According to ωB97M-V//ωB97X-D3(BJ), the gas-phase dissociation InMe2(OSiMe3)⁺ → InMe(OSiMe3)⁺ + CH3 (remark: not checked against measurements) has an E$_{diss}$ at 0 K of 0.54 eV.

According to ωB97M-V//ωB97X-D3(BJ), W⁻ formation from gas-phase WF⁻ by fluorine atom loss (remark: not checked against measurements) has an E$_{diss}$ at 0 K of 5.76 eV.

According to ωB97M-V//ωB97X-D3(BJ), rearranged FeO$_{2}$⁺ → FeO⁺ + O (gas phase) (remark: not checked against measurements; unsure, as CCSD(T) disagrees; spin-contaminated; lacks the spin-orbit correction) has an E$_{diss}$ at 0 K of 3.13 eV.

According to ωB97M-V//ωB97X-D3(BJ), the gas-phase dissociation Ir(dmae)⁺ → Ir + dmae⁺ (rearranged) (dmae: 2-dimethylaminoethoxo) (remark: not checked against measurements) has an E$_{diss}$ at 0 K of 2.11 eV.

At the ωB97M-V//ωB97X-D3(BJ) level, the breakup of the free GaH(NH$_{2}$)⁻ ion into separated GaH and NH$_{2}$⁻ fragments (remark: not checked against measurements) shows an E$_{diss}$ at 0 K of 2.66 eV.

At the ωB97M-V//ωB97X-D3(BJ) level, the gas-phase dissociation Mo(O)MeCl⁻ → Mo(O)Me⁻ + Cl (remark: not checked against measurements; a ground state's spin is unsure) shows an E$_{diss}$ at 0 K of 5.23 eV.

According to ωB97M-V//ωB97X-D3(BJ), the gas-phase dissociation MoCp2(OH)⁺ → MoCp(OH) + Cp⁺ (remark: not checked against measurements) has an E$_{diss}$ at 0 K of 5.92 eV.

At the ωB97M-V//ωB97X-D3(BJ) level, the gas-phase dissociation YF2⁺ → YF + F⁺ (remark: not checked against measurements) shows an E$_{diss}$ at 0 K of 17.23 eV.

According to ωB97M-V//ωB97X-D3(BJ), gas-phase cleavage of the parent ion SnCl$_{2}$(NH$_{2}$)$_{2}$⁺ into the fragment ion SnCl(NH$_{2}$)$_{2}$⁺ and atomic Cl (remark: not checked against measurements) has an E$_{diss}$ at 0 K of 1.77 eV.

According to ωB97M-V//ωB97X-D3(BJ), the breakup of the free negative ion BClI$_{2}$⁻ into BI$_{2}$⁻ and Cl fragments (remark: not checked against measurements) has an E$_{diss}$ at 0 K of 4.10 eV.

At the ωB97M-V//ωB97X-D3(BJ) level, the gas-phase dissociation SnMe3(GeH3)⁻ → SnMe2(GeH3)⁻ + CH3 (remark: not checked against measurements; the ion is at best metastable) shows an E$_{diss}$ at 0 K of 0.76 eV.

According to ωB97M-V//ωB97X-D3(BJ), the gas-phase dissociation GeH2(py)⁺ → GeH(py)⁺ + H (py: pyridine) (remark: not checked against measurements) has an E$_{diss}$ at 0 K of 1.87 eV.

According to ωB97M-V//ωB97X-D3(BJ), rearranged HfH$_{3}$Cl⁺ → HfH$_{3}$⁺ + Cl (gas phase) (remark: not checked against measurements) has an E$_{diss}$ at 0 K of 3.86 eV.

At the ωB97M-V//ωB97X-D3(BJ) level, the reaction Pd(PF$_{3}$)$_{3}$⁺(g) → Pd(PF$_{3}$)$_{2}$⁺(g) + PF$_{3}$(g) (remark: not checked against measurements) shows an E$_{diss}$ at 0 K of 0.90 eV.

At the ωB97M-V//ωB97X-D3(BJ) level, the gas-phase dissociation GaMe(O2CH)⁺ → GaMe⁺ + O2CH (remark: not checked against measurements) shows an E$_{diss}$ at 0 K of 4.30 eV.

At the ωB97M-V//ωB97X-D3(BJ) level, the gas-phase dissociation TiCpBr3⁺ → TiBr3⁺ + Cp (remark: not checked against measurements) shows an E$_{diss}$ at 0 K of 2.70 eV.

At the ωB97M-V//ωB97X-D3(BJ) level, the gas-phase dissociation InMe2(CH2tBu)⁻ → InMe(CH2tBu)⁻ + CH3 (remark: not checked against measurements) shows an E$_{diss}$ at 0 K of 1.70 eV.

According to ωB97M-V//ωB97X-D3(BJ), the gas-phase dissociation Sc(MeCp)3⁺ → Sc(MeCp)2 + MeCp⁺ (remark: not checked against measurements; a ground state's spin is unsure) has an E$_{diss}$ at 0 K of 4.38 eV.

At the ωB97M-V//ωB97X-D3(BJ) level, the gas-phase dissociation GeH(NMe2)⁺ → GeH + NMe2⁺ (remark: not checked against measurements; a ground state's spin is unsure; the ion is taken intact, though it has a lower isomer) shows an E$_{diss}$ at 0 K of 3.76 eV.

At the ωB97M-V//ωB97X-D3(BJ) level, the reaction W(CF$_{3}$)Cl$_{5}$⁺(g) → W(CF$_{3}$)Cl$_{4}$(g) + Cl⁺(g) (remark: not checked against measurements) shows an E$_{diss}$ at 0 K of 5.65 eV.

According to ωB97M-V//ωB97X-D3(BJ), the gas-phase dissociation Rh(acac)⁻ → Rh + acac⁻ (acac: acetylacetonato) (remark: not checked against measurements; a ground state's spin is unsure; spin-contaminated; an atom's spin-orbit lowering may be too small) has an E$_{diss}$ at 0 K of 1.28 eV.

According to ωB97M-V//ωB97X-D3(BJ), the breakup of the free negative ion WF$_{4}$(OH)⁻ into WF$_{3}$(OH)⁻ and F fragments (remark: not checked against measurements; a ground state's spin is unsure) has an E$_{diss}$ at 0 K of 5.17 eV.

At the ωB97M-V//ωB97X-D3(BJ) level, the reaction SiH$_{2}$F$_{2}$⁺(g) → SiHF$_{2}$(g) + H⁺(g) (remark: not checked against measurements) shows an E$_{diss}$ at 0 K of 5.50 eV.

According to ωB97M-V//ωB97X-D3(BJ), the gas-phase dissociation SiF3(SMe)⁺ → SiF2(SMe) + F⁺ (remark: not checked against measurements) has an E$_{diss}$ at 0 K of 14.54 eV.

According to ωB97M-V//ωB97X-D3(BJ), the gas-phase dissociation GaH2(NEtMe)⁺ → GaH(NEtMe) + H⁺ (remark: not checked against measurements) has an E$_{diss}$ at 0 K of 9.16 eV.

At the ωB97M-V//ωB97X-D3(BJ) level, the breakup of the free Ir(PF$_{3}$)⁺ cation into a neutral Ir atom and the fragment ion PF$_{3}$⁺ (remark: not checked against measurements; includes a large, rough spin-orbit shift) shows an E$_{diss}$ at 0 K of 5.61 eV.

At the ωB97M-V//ωB97X-D3(BJ) level, the unimolecular decomposition SeHBr⁻ → H⁻ + SeBr in vacuum (remark: not checked against measurements) shows an E$_{diss}$ at 0 K of 4.02 eV.

At the ωB97M-V//ωB97X-D3(BJ) level, the gas-phase dissociation InCl2(Me-amd)⁻ → InCl2 + Me-amd⁻ (Me-amd: N,N'-dimethylacetamidinato) (remark: not checked against measurements) shows an E$_{diss}$ at 0 K of 2.92 eV.

According to ωB97M-V//ωB97X-D3(BJ), the breakup of the free negative ion FeCl$_{2}$⁻ into FeCl⁻ and Cl fragments (remark: not checked against measurements) has an E$_{diss}$ at 0 K of 5.18 eV.

According to ωB97M-V//ωB97X-D3(BJ), the gas-phase dissociation BBr2(SH)⁺ → BBr(SH)⁺ + Br (remark: not checked against measurements) has an E$_{diss}$ at 0 K of 1.16 eV.

At the ωB97M-V//ωB97X-D3(BJ) level, the gas-phase dissociation Si(NMe2)⁺ → Si + NMe2⁺ (remark: not checked against measurements; a ground state's spin is unsure; the ion is taken intact, though it has a lower isomer) shows an E$_{diss}$ at 0 K of 6.52 eV.

At the ωB97M-V//ωB97X-D3(BJ) level, gas-phase cleavage of the parent ion TiFCl$_{2}$⁺ into the fragment ion TiFCl⁺ and atomic Cl (remark: not checked against measurements) shows an E$_{diss}$ at 0 K of 3.29 eV.